First-principles data

orthorhombic AlNiMo3Nb3 (Pmm2) by DFT-PBEsol => Debye temperature (elastic) 425.9 K
rhombohedral ScRb3Br6 (R-3) by SevenNet-0 (machine-learned potential) => wavenumber of the lowest-lying optical phonon at the Brillouin zone centre (negative if imaginary) 33.37 cm⁻¹
monoclinic Na2TeBr3Cl3 (Cm) by hybrid DFT (HSE06) => theoretical minimum direct band gap 3.248 eV
monoclinic CdZnN4F4 (C2/m) by r2SCAN+D3(BJ) => formation energy from the elements -1.5 eV per atom